First-principles data

BaSrNiWO6 [F-43m, no. 216], substitutional lanthanum impurity at the barium site (LaBa), 1-in-4 replacement
functional: DFT-PBEsol
substitutional energy: -1.19 eV

InAlAsSb [R3m, no. 160], (11-20)-oriented surface, 6.5 Å slab
functional: DFT-PBEsol
average nearest-neighbour interatomic distance: 2.545 Å
extent of the slab's atomic coordinates along the surface normal: 4.897 Å
shortest interatomic distance: 2.426 Å

MgZn3O4 [P3m1, no. 156], (11-20)-oriented surface, 6.5 Å slab
functional: vdW-DF-C09
VBM depth below vacuum: 5.97 eV

Ga3Al2As5 [Imm2, no. 44], (100)-oriented surface, 6.1 Å slab
functional: HSE06@PBE
VBM depth below vacuum: 5.54 eV